Calculated properties

We ran HSE06 on LiAgO in Cmmm (remark: doubtful: the cell and its end members may not have kept one structure) and found that its mixing energy relative to Li₂O and Ag₂O in the P42/mnm structure is -23.99 meV/atom.

We ran r²SCAN on LiAg₃O₂ in Amm2 (remark: doubtful: the cell and its end members may not have kept one structure) and found that its mixing energy relative to Li₂O and Ag₂O in the P42/mnm structure is -28.49 meV/atom.